Simulation summary

Calculations on the (010) face of VCuO3 (Cm, no. 8) (thickness t = 9.4 Å) with DFT-PBEsol yield an electron affinity of 4.68 eV.